Simulation summary

[PBE] Mo₆Fe₇ μ phase: net magnetization = 0.2 μB per atom
[r2SCAN] Cs₂LuRe(CN)₆ (Fm3̄m, cubic), spin polarization neglected: atomic volume = 21 Å^3/atom
[r2SCAN] Zn3Al (R-3m): ρ = 6.26 g/cm3, ΔE vs. competing phases = 26 meV/atom, E_coh per atom = 1.98 eV per atom, electronic density of states at the Fermi level N(EF) = 0.26 per eV per atom
[r²SCAN+rVV10] TlCrS₂ (P3̄m1, trigonal): E_f = -0.8 eV per atom